WMo2C3(11-20) [P-6m2] (4.3 Å film) was studied in DFT (LDA), where its DOS near E_F (about ±0.2 eV) equals 0.707 states/eV per atom.
Within DFT (r2SCAN), Y3Al2(1 0 0) [P42/mnm] (4.1 Å film) is found to have a DOS near E_F (about ±0.2 eV) of 1.143 states/eV per atom.
Within DFT-PBE, PdNiBi2(10-10) [P-3m1] (11.0 Å film) is found to have a DOS near E_F (about ±0.2 eV) of 0.697 states/eV per atom.
Within DFT-PBEsol, a (001) thin film of Cu (about 7 Å thick, with Al for the outermost Cu) is found to have a DOS near E_F (about ±0.2 eV) of 0.482 states/eV per atom.
Within DFT (LDA), HfTi5N6(1 0 0) [C2/m] (9.0 Å film) is found to have a DOS near E_F (about ±0.2 eV) of 0.352 states/eV per atom.
YAlGe(1 0 0) [Cmcm] (6.1 Å film) was studied in DFT (LDA), where its DOS near E_F (about ±0.2 eV) equals 0.475 states/eV per atom.
Within DFT-PBEsol, Ru(0001) (4.2 Å film) is found to have a DOS near E_F (about ±0.2 eV) of 1.343 states/eV per atom.
Within DFT (r2SCAN), the (100) surface of GaSb [I-4m2] (11.1 Å film) is found to have a DOS near E_F (about ±0.2 eV) of 0.319 states/eV per atom.
Within DFT-PBE, L21 Co2FeAl(1 1 0) (6.0 Å film) is found to have a DOS near E_F (about ±0.2 eV) of 0.778 states/eV per atom, a degree of spin polarisation around E_F of -40.36 % and a maximum atom-resolved spin moment of 2.644 Bohr magnetons.
Within DFT (LDA), B2CTe [R3m] is found to have a DOS near E_F (about ±0.2 eV) of 0.211 states/eV per atom and an average v_F of 7.072 10⁵ m/s.
InBP2 [R3m] was studied in r2SCAN+rVV10, where its DOS near E_F (about ±0.2 eV) equals 0.051 states/eV per atom.
L10 MnGa(1 1 0) (9.6 Å film) was studied in DFT (LDA), where its DOS near E_F (about ±0.2 eV) equals 0.768 states/eV per atom, its degree of spin polarisation around E_F equals -9.05 % and its maximum atom-resolved spin moment equals 2.980 Bohr magnetons.
Within DFT (LDA), orthorhombic NiGe(1 0 0) (5.3 Å film) is found to have a DOS near E_F (about ±0.2 eV) of 0.526 states/eV per atom.
Within DFT (r2SCAN), MoGeSi(1 0 0) [Pmn21] (6.8 Å film) is found to have a DOS near E_F (about ±0.2 eV) of 0.326 states/eV per atom.
Within DFT-PBE, FeBiI [Pmn21] is found to have a DOS near E_F (about ±0.2 eV) of 1.042 states/eV per atom, a degree of spin polarisation around E_F of -46.69 % and a maximum atom-resolved spin moment of 2.442 Bohr magnetons.
Within DFT (r2SCAN), a (110) thin film of NbC (about 13 Å thick, with W for the outermost Nb) is found to have a DOS near E_F (about ±0.2 eV) of 0.358 states/eV per atom.
Au3Cu [Pm-3m] was studied in DFT-PBEsol, where its DOS near E_F (about ±0.2 eV) equals 0.315 states/eV per atom.
The (100) surface of YAg2 [I4/mmm] (5.4 Å film) was studied in DFT (LDA), where its DOS near E_F (about ±0.2 eV) equals 0.806 states/eV per atom.
LiAg2 [P-3m1] was studied in DFT-PBE, where its DOS near E_F (about ±0.2 eV) equals 0.288 states/eV per atom and its average v_F equals 10.93 10⁵ m/s.
The (001) surface of Ni3Al4 [C2/m] (9.1 Å film) was studied in DFT (LDA), where its DOS near E_F (about ±0.2 eV) equals 0.533 states/eV per atom.
Within DFT (r2SCAN), CaTiO2Te [P3m1] is found to have a DOS near E_F (about ±0.2 eV) of 0.183 states/eV per atom.
The (11-20) surface of TaS [P-6m2] (4.9 Å film) was studied in DFT-PBE (remark: doubtful), where its DOS near E_F (about ±0.2 eV) equals 0.175 states/eV per atom.
AuIn4 [Ccce] was studied in PBE+D3(BJ), where its DOS near E_F (about ±0.2 eV) equals 0.377 states/eV per atom.
Within PW91, CoCu3(1 1 1) [Pm-3m] (8.2 Å film) is found to have a DOS near E_F (about ±0.2 eV) of 1.034 states/eV per atom, a degree of spin polarisation around E_F of -55.96 % and a maximum atom-resolved spin moment of 1.575 Bohr magnetons.
A 2D form of PdNb2S6 [C2/m] (1 layer) was studied in DFT (LDA), where its DOS near E_F (about ±0.2 eV) equals 0.179 states/eV per atom.
The (010) surface of V2NbTa2C5 [Immm] (6.6 Å film) was studied in DFT-PBE, where its DOS near E_F (about ±0.2 eV) equals 0.470 states/eV per atom.
FeB-type TiSi(0 1 0) (11.0 Å film) was studied in DFT (LDA), where its DOS near E_F (about ±0.2 eV) equals 0.583 states/eV per atom.
Within DFT (LDA), the (110) surface of Fe3Si [Fm-3m] (7.8 Å film) is found to have a DOS near E_F (about ±0.2 eV) of 0.991 states/eV per atom, a degree of spin polarisation around E_F of -16.57 % and a maximum atom-resolved spin moment of 2.483 Bohr magnetons.
Within DFT (r2SCAN), CoNiAl2(1 1 0) [P4/mmm] (11.9 Å film) is found to have a DOS near E_F (about ±0.2 eV) of 0.539 states/eV per atom.
Within PW91, Ir2Cu(1 0 1) [I4/mcm] (3.5 Å film) is found to have a DOS near E_F (about ±0.2 eV) of 1.035 states/eV per atom.
Within optB88-vdW, HfTaSi(0 1 0) [Pnma] (5.4 Å film) is found to have a DOS near E_F (about ±0.2 eV) of 0.914 states/eV per atom.
Within DFT-PBEsol, CuAgInSn [P3m1] is found to have a DOS near E_F (about ±0.2 eV) of 0.379 states/eV per atom and an average v_F of 9.693 10⁵ m/s.